Formula  Case  Method  Remark  Mobility μp of holes in the photodiode material [cm² V⁻¹ s⁻¹]
chalcopyrite SnMgP2  wavelength: 470, thickness: 500, diameter: 20, bias: 1.2, gap: HSE06, bands: semilocal, hole mobility: 50  a device simulation on DFT inputs  with an input set by hand  50.0